First-principles data

Q: What does RPA@r2SCAN give for sodium lanthanum sulfide (R-3m)?
A: The ΔE_f is -2.15 eV/atom.

Q: What does r2SCAN+D3(BJ) give for Ga3AlP2As2 (Pmm2) (remark: doubtful: it includes the strain energy of another functional's geometry)?
A: The ΔE_f is -0.51 eV/atom.

Q: What does HSE give for BaP2O6 (P-31m) (remark: doubtful: it includes the strain energy of another functional's geometry)?
A: The ΔE_f is -2.45 eV/atom.

Q: What does PET-OMat-S (machine-learned potential) give for NbMnRuIr (F-43m)?
A: The ΔE_f is -0.27 eV/atom.

Q: What does RPA@r2SCAN give for Ge₂SO₃ (Cm)?
A: The ΔE_f is -1.24 eV/atom.

Task: estimate the SevenNet-l3i5 (machine-learned potential) result for V₅Co (Cmmm).
Answer: ΔE_f -0.08 eV/atom

Q: What does r²SCAN give for TlPF6 (R-3m)?
A: The ΔE_f is -2.71 eV/atom.

Q: What does HSE give for In₃Ga₃Sb₂As₃P (Cm)?
A: The ΔE_f is -0.30 eV/atom.

Q: What does r²SCAN give for Na₂AgAsO₄ (I-4)?
A: The ΔE_f is -1.46 eV/atom.

Q: What does PET-OMAD-S (machine-learned potential) give for Zn₄AsPN₆ (Cm)?
A: The ΔE_f is -0.27 eV/atom.

Q: What does r²SCAN give for aluminum phosphate (Cmmm)?
A: The ΔE_f is -2.60 eV/atom.
In experiments on AlPO4 (phase not stated), the formation enthalpy is -1733.8 kJ/mol (single crystal, 298 K).

Task: estimate the r²SCAN result for InCdBiBr5Cl (P1).
Answer: ΔE_f -1.04 eV/atom

Q: What does HSE give for Mg3Sc3Cu2 (P-62m)?
A: The ΔE_f is -0.11 eV/atom.

Q: What does WC give for CaZn3Ga (I4mm) (remark: doubtful: it includes the strain energy of another functional's geometry)?
A: The ΔE_f is -0.31 eV/atom.

Q: What does r²SCAN give for CdHg₄Se₂STe₂ (Cm)?
A: The ΔE_f is -0.29 eV/atom.

Task: estimate the MACE-MPA-0 (machine-learned potential) result for Y6ZnAg (I4/mmm).
Answer: ΔE_f -0.15 eV/atom